Calculated properties

MoCl₅* → MoCl₄* + Cl* on Mo(110) precovered with 3.6 C₂H₅/nm² (periodic surface cell of 1.12 square nanometres) was studied in harmonic transition-state theory on rev-vdW-DF2 (remark: this method missed its lab check on clean surfaces' barriers; only an estimate, as no saddle converged; may be too fast, as any rise to the separated fragments isn't counted; further bonds break past the saddle), where its log10 of the reaction probability per collision from the gas (300 °C, if the layer doesn't block it) equals 0.0.